At the PBEsol level, a sheet of InTe shows a calculated band gap E_g of 1.67 eV.

At the LDA level, tetragonal NiSi₃P₄ [I4̄2m] (remark: doubtful: the gap is so narrow that the bands may be inverted) shows a directionally averaged hole effective mass (harmonic mean) of 0.252 m_0.

According to WC, orthorhombic AgAuSn₈ [C222] has a V/N of 25.4 Å³/atom.

According to rev-vdW-DF2, hexagonal FeVN₂Br₂ [P6̄m2] has an electronic density of states near the Fermi level (within about 0.2 eV) of 0.374 states/eV per atom, a spin polarization around the Fermi energy of 61.08 % and a largest single-site spin moment (m_max) of 3.304 Bohr magnetons.